r2SCAN predicts that a Si–La defect pair (Si_Hf–La_Hf) in m-HfO₂ (net charge -1 e) has a Bader charge on a single Hf atom at 4.8 Å from the defect centre of 2.64 e.